Task: estimate the r2SCAN+rVV10 result for adsorbed acetic acid on the bare (110) surface of tungsten (0.88 intact molecules per nm²) (remark: at best metastable, as a reacted form is lower in r2SCAN+rVV10).
Answer: shortest bond length between an O atom of the adsorbate and an W atom of the surface 2.10 Å, shortest bond length between an C atom of the adsorbate and an W atom of the surface 2.20 Å, largest adsorption-induced change in C-O bond length 0.248 Å, largest adsorption-induced change in C-H bond length 0.008 Å and largest adsorption-induced change in O-H bond length 0.005 Å